First-principles data

Crystal  System  Method  Remark  A_iso(¹⁰¹Ru) [MHz]  Axial component b of the ¹⁰¹Ru hyperfine tensor (A∥ = A_iso + 2b) [MHz]
bixbyite diindium trioxide  Ru_In, charge +1, spin 1, on the In site with 6 O at a mean 2.18 Å, about Ci symmetry, nucleus: Ru with 6 O at 1.97 to 2.05 Å, part of the defect and with the most spin  r2SCAN on HSE06 geometries  transition-metal guests' couplings missed their lab check; the orbital term is left out, and may be large  80.2  -16.0
germanium  Ru_Ge, at the measured lattice, charge -1, spin 1/2, about C3v symmetry, nucleus: Ru with 4 Ge at 2.34 to 2.37 Å, part of the defect and with the most spin  DFT-HSE06  transition-metal guests' couplings missed their lab check; sensitive to the k-mesh; rough, as it's sensitive to the k-mesh; the orbital term is left out, and may be large  14.7  -24.7
sapphire (aluminum(III) oxide)  Ru_Al, charge +2, spin 3/2, about C3 symmetry, nucleus: Ru with 6 O at 1.89 to 1.96 Å, part of the defect and with the most spin  DD-PBE0 on HSE06 geometries  transition-metal guests' couplings missed their lab check; the orbital term is left out, and may be large  78.0  -0.25